DFT results

According to a collision-limit estimate on CCSD(T)//PBE0-D3(BJ), the gas-phase reaction PI3 → PI2 + I (remark: not checked against measurements) has a maximum possible log10 k∞ at 200 °C, k∞ in s⁻¹ of -2.6, a maximum possible log10 k∞ at 300 °C, k∞ in s⁻¹ of 0.8 and a maximum possible log10 k∞ at 400 °C, k∞ in s⁻¹ of 3.2. According to RPBE//r²SCAN+rVV10, the reaction Hf* + 4 F* + 3 CF3COOH(g) → Hf vacancy + HfF(CF3COO)3(g) + 3 HF(g) at a top Hf atom (originally bonded to 6 F) on HfF4(100) (1.52 nm² supercell) (remark: r2SCAN+rVV10 missed its lab check on which materials etch) has an overall energy of reaction per atom etched of 2.04 eV. According to r²SCAN+rVV10//rev-vdW-DF2, the CH2CH2CHCHCH ring adsorbed on Ni/Si-terminated NiSi(111) (remark: the same calculation in rev-vdW-DF2 missed its lab check) has a ΔE_form (ref. CH4(g) and H2(g)) of 3.44 eV. At the a collision-limit estimate on CCSD(T)//PBE0-D3(BJ) level, the gas-phase reaction SiCpH3 → SiCpH2 + H (remark: not checked against measurements) shows a maximum possible log10 k∞ at 200 °C, k∞ in s⁻¹ of -25.3, a maximum possible log10 k∞ at 300 °C, k∞ in s⁻¹ of -17.9 and a maximum possible log10 k∞ at 400 °C, k∞ in s⁻¹ of -12.7. At the rev-vdW-DF2 level, Pt(MeCp)(CH2)(CH3)2 adsorbed on Pt(111) shows a net charge of the adsorbed species by Bader analysis of 0.28 e, a ΔΦ upon adsorption (1 adsorbate per 1.69 nm²) of -1.09 eV and a top harmonic vibrational frequency of the adsorbed species of 3054 cm-1. At the LAK on r²SCAN geometries level, a Ga atom (bonded to 4 O at 1.80 to 1.92 Å) in low-density amorphous InGaZnO4 (4.75 g/cm³) (quenched structure 1, no defects) (remark: such values missed their lab check; a learned potential made the glass) shows a C_Q(⁷¹Ga) of -21.5 MHz. At the ωB97M-V//ωB97X-D3(BJ) level, the gas-phase dissociative ionization e⁻ + B(NMe2)2 → B(NMe2)⁺ + NMe2 + 2 e⁻ (remark: not checked against measurements) shows a thermodynamic threshold energy at 0 K of 11.58 eV. According to ωB97X-D3(BJ), the oxidative addition reaction Rh(CH2CHCH2)(CO)2 + SiH2Cl2 → Rh(CH2CHCH2)(SiH2Cl)Cl(CO)2 in the gas phase (remark: a species has a lower, rearranged form) has a r(Si···Cl) in the product (cleaved bond) of 2.74 Å, a BO_Mayer(Si–Cl) of the broken bond in the product of 0.18, an interatomic distance R(Rh-Si) of the newly created bond in the product of 2.33 Å, a Mayer's bond order for the new rhodium-silicon bond in the reaction product of 0.80, an interatomic distance R(Rh-Cl) of the newly created bond in the product of 2.38 Å and a Mayer's bond order for the new rhodium-chlorine bond in the reaction product of 0.80. At the HSE06-D3(BJ)//r²SCAN+rVV10 level, the reaction Sc* + 3 F* + Al(CH3)3(g) → Sc vacancy + ScF2(CH3)(g) + AlF(CH3)2(g) at a top Sc atom (originally bonded to 6 F) on ScF3(100) (6-fold coordinated site) (1.62 nm² supercell) (remark: r2SCAN+rVV10 missed its lab check on which materials etch; includes a rearrangement of the surface; the vacancy's form may be peculiar to r2SCAN+rVV10) shows an overall energy of reaction per atom etched of 5.56 eV. At the RPBE//r²SCAN+rVV10 level, the ligand transfer F* + SiCl2(CH3)2 → Cl* + SiFCl(CH3)2, which hands Cl to a top Hf atom (originally bonded to 5 F and 3 O) on fluorinated monoclinic HfO2(-111), with 18.3 F per nm² (1.31 nm² cell) (remark: r2SCAN+rVV10 missed its lab check on barriers; a lower path may exist; includes a rearrangement after desorption; the starting site has a lower form; the surface is metastable, as it has a lower form) shows a highest overall barrier between any state and a later state, with the desorption step counted of 2.27 eV. According to ωB97X-D3(BJ), gaseous Ni(CO)3(PMe3) (name: tricarbonyl(trimethylphosphine)nickel) has a central atom–ligand distance d(Ni–C) of 1.815 Å, a r(Ni-P) of 2.204 Å, an angle subtended at Ni by two C atoms of 113 degrees and a C–Ni–P interatomic angle of 106 degrees. At the LDA level, polar orthorhombic (space group No. 29) ZrO2 co-substituted with Gd (6.25% of cation sites) and Si (3.12% of cation sites) plus compensating O-site vacancies (1.56% of O sites) (zero external stress, one Zr29Gd2SiO63 SQS supercell, one domain, index 1 for the long axis and 3 for the polar axis, pointing along P relative to fluorite) (remark: not checked against measurements; functionals disagree widely) shows a d33 piezoelectric coefficient of -2.3 pm/V and a piezoelectric strain coefficient d33,f of a laterally clamped film, along c of -2.61 pm/V. According to rev-vdW-DF2, HF adsorbed on W(110) has a change in zero-point energy upon adsorption of 0.01 eV, a net charge of the adsorbed species by Bader analysis of -0.11 e, a ΔΦ upon adsorption (1 adsorbate per 1.14 nm²) of -0.01 eV and a top harmonic vibrational frequency of the adsorbed species of 3130 cm-1. According to HSE06 on r²SCAN+rVV10 geometries, an α-In2Se3-structured Ga2S3 single layer (at +2% biaxial strain, in a form with sixfold metals and the middle anion centred (AbCaB), on the polar form's lattice) (remark: not checked against measurements) has a ΔE_tot w.r.t. the polar polymorph of 589.27 meV per 5-atom cell. At the scalar-relativistic r²SCAN level, a single gas-phase pair of neutral Li and Zr atoms (lowest-lying state found, measured from the free-atom dissociation limit) (remark: not checked against measurements) shows an interatomic potential at 0.1 Å of 8293.1 eV, an interatomic potential at 0.125 Å of 5736.3 eV, an interatomic potential at 0.15 Å of 4150.1 eV, an interatomic potential at 0.2 Å of 2406.6 eV, an interatomic potential at 0.25 Å of 1553.8 eV and an interatomic potential at 0.3 Å of 1076.0 eV. According to r²SCAN+rVV10, acetic acid adsorbed on bare β-Si3N4(0001) (associative (non-dissociative) adsorption at 0.67 nm⁻²) (remark: the surface is metastable, as it has a lower form; at best metastable, as a reacted form is lower in r2SCAN+rVV10) has a shortest bond length between an O atom of the adsorbate and an Si atom of the surface of 1.65 Å, a shortest bond length between an C atom of the adsorbate and an N atom of the surface of 1.52 Å, a maximum change in C–O bond length upon adsorption of 0.188 Å, a largest C-C bond length change, adsorbed minus free molecule of 0.020 Å and a maximum change in C–H bond length upon adsorption of 0.006 Å. At the LAK on r²SCAN geometries level, an O atom (bonded to 1 In and 3 Zn; 3.02 Å from the defect) at an O vacancy holding two H (charge 0; as two H on metals; the missing O was bonded to 1 In and 3 Zn; nearest metals Zn at 2.1 Å, Zn at 2.1 Å, Zn at 2.3 Å, In at 2.3 Å and Zn at 3.2 Å) in amorphous InZnO_x (In/Zn = 1/3) (remark: such values missed their lab check; a learned potential made the glass) shows a ¹⁷O QCC (C_Q) of -1.16 MHz. According to rev-vdW-DF2//r²SCAN+rVV10, the reaction O-H* + Mn(EtCp)2 → O-Mn(EtCp)* + EtCpH (first ligand exchange) on α-cristobalite SiO2(101) with 4.9 single silanols per nm² (1.63 nm² cell) (remark: not checked against measurements) has a ΔE_des of the gaseous product of 0.94 eV. At the ωB97M-V//ωB97X-D3(BJ) level, gaseous Si(NMe2)2(NEtMe) (name: bis(dimethylamido)(ethylmethylamido)silicon) shows a Si 3p character of the added electron's orbital in the geometry-optimised anion of 45 %, a Si 3s character of the added electron's orbital in the geometry-optimised anion of 21 %, a N 2p character of the added electron's orbital in the geometry-optimised anion of 20 %, a H 1s character of the added electron's orbital in the geometry-optimised anion of 5 %, a C 2p character of the added electron's orbital in the geometry-optimised anion of 4 % and a root-mean-square radius of the excess electron's orbital at the optimized anion geometry of 2.0 Å. According to r²SCAN+rVV10, perovskite SrTiO3 with 2 Ca for Sr in 8 formula units (one quasi-random cell, stress-free, space group Pmm2, pseudocubic axes a ≤ b ≤ c) (remark: not checked against measurements; the perovskite cell's tilts and polarity may come from its cation order) has an average bond angle at the anions bridging octahedra of 165.7 degrees. According to ωB97X-D3(BJ), the gas-phase abstraction Ir(EtCp)(chd) + OH → Ir(cyclo[C(CHCH3)CHCHCHCH])(chd) + H2O (chd: 1,3-cyclohexadiene) has a reacting C-H bond length in reactant 1 of 1.10 Å, a Mayer bond order of the reacting C-H bond in the first reactant of 0.94, a q_Hirshfeld(Ir) in the first reactant of 0.15 e and a Hirshfeld atomic charge of the carbon at the reaction centre in the first reactant of -0.07 e. At the r²SCAN+rVV10 level, an O vacancy near the interface of amorphous Al2O3 on amorphous InGaZnO4 (1.6 Å into the amorphous InGaZnO4 from interface 2, total charge 0, reaction: the O vacancy + H2 → 2 H on its cations) (remark: one path at one site in one model; not checked against measurements) shows an initial-state energy relative to the isolated neutral site and gas-phase H2 of 0.52 eV, an ETS relative to neutral site + H2(g) of 1.70 eV and an EFS relative to neutral site + H2(g) of 0.77 eV. At the r²SCAN+rVV10 level, Sb adatom on free-standing 1H-MoS2 monolayer with a θ = 21.8° 5-7 tilt GB featuring S-S bonds (relaxed adsorption geometry) shows a net atomic charge of Sb from Bader analysis of 0.55 e, a site-projected moment of Sb (Hirshfeld scheme) of 1.65 Bohr magnetons, a total magnetisation of 1 Bohr magnetons and a shortest antimony–sulfur distance of 2.44 Å. According to r2SCAN, a freestanding nanowire (growth direction [110], diameter 1.52 nm) of gold (space group Fm-3m) (30 atoms per unit cell) (remark: this method missed its lab check on elements' work functions) has a WF of 5.13 eV.